| crystal | space group | method | mass per unit volume [g/cm³] | E_compound − E_competing phases [meV atom⁻¹] | atomisation energy per atom [eV per atom] |
|---|---|---|---|---|---|
| Bi2Mg4O9 | P-3c1 | DFT (r2SCAN) | 6.35 | -8 | 4.50 |